Simulation summary

Crystal	Symmetry	System	Functional	Remark	Result
lithium aluminum disulfide (LiAlS$_2$)	#122	-	r2SCAN meta-GGA	-	volume 20 Å³ per atom
Ni5Si3	P63/mcm	neutral Ni vacancy (5-fold site), 32-atom cell	r2SCAN+rVV10	doubtful: the average over energy may be far from the value at the Fermi level itself, and can even change the other way	density of states within about 0.4 eV of the Fermi level 0.358 states/eV per atom
intermetallic Sr$_4$Mg$_3$Zn$_2$	#12	-	GGA-PBEsol	-	bulk modulus 21 GPa
Sb$_6$S$_2$Te$_7$	#12	(100) slab, 8.3 Å thin film	r2SCAN meta-GGA	-	electron affinity 4.1 eV
intermetallic ScNiSn	-	(100)-oriented slab, thickness ≈ 10 Å, In substituted for the outermost Sn	BEEF-vdW	-	work function 4.3 eV
ordered Ba$_{0.75}$Ca$_{0.25}$ZnSn	#12	-	SevenNet-l3i5 (machine-learned potential)	doubtful: the cell and its end members may not have kept one structure	energy of mixing from CaZnSn and BaZnSn in the P63mc structure 15.58 meV/atom
wurtzite-derived Mg$_2$PN$_3$	-	Co atom occupying a P lattice site, substitution level 1/6	PET-OMat-S (machine-learned potential)	-	substitution energy 5.1 eV
Ca6NiSb2	P-62m	Sn substituting for Sb, 1 in 12	r2SCAN+SOC	-	density of states within about 0.4 eV of the Fermi level 0.574 states/eV per atom
cesium strontium zinc selenide Cs$_2$SrZn$_2$Se$_4$	#12	(110) slab, 12.2 Å thin film	GGA-PBEsol	-	electron affinity 3.0 eV
ScBi2InO6	R3	Pb substituting for Bi (site 2 of 2), 1 in 8	DFT-LDA	doubtful: it includes the strain energy of another functional's geometry	substitution energy 0.8 eV
tin bismuth antimonide SnBi$_2$Sb	#12	-	r2SCAN meta-GGA	-	density of states within about 0.4 eV of the Fermi level 0.513 states/eV per atom
TaPtS$_2$Se$_2$	#8	freestanding sheet, 1-layer	DFT-LDA	-	density of states within about 0.2 eV of the Fermi level 0.654 states/eV per atom
intermetallic BaCuBi	#187	neutral Bi vacancy, 24-atom cell, chemical potentials of the pure elements	r2SCAN meta-GGA	-	defect formation energy 3.4 eV
Cu3Au-type NbIr$_3$	-	Zn atom occupying a Nb lattice site, substitution level 1/8	GGA-PBEsol	-	density of states within about 0.4 eV of the Fermi level 0.537 states/eV per atom
CaB2C2	I4/mcm	(100) surface, 8.0 Å film	HSE06 hybrid DFT	-	calculated band gap 2.3 eV
intermetallic VCr$_2$	#63	-	PET-OMat-S (machine-learned potential)	-	volume 12 Å³ per atom